DFT results

| Crystal | Case | Method | Remark | Result |
|---|---|---|---|---|
| Ge-O bond breaking by HF(aq) plus H3O⁺(aq) in GeO2 modeled as a Ge(OH)3-OGeH3 cluster | explicit solvation by 3 extra waters, 1 molar etchant in preassociated form, associative channel | PBE0-D3(BJ)/SMD//B3LYP-D4 | this method missed its lab check | relative Gibbs energy of the post-reaction complex (25 °C, separated reactants as zero) 7.5 kJ/mol |
| the reaction AlCl4* → AlCl3* + Cl* on Al/Ir-terminated IrAl(110) | - | r2SCAN+rVV10//rev-vdW-DF2 | this method puts whole depositions too far uphill | surface reaction energy ΔE, each adsorbate in its own cell -0.54 eV |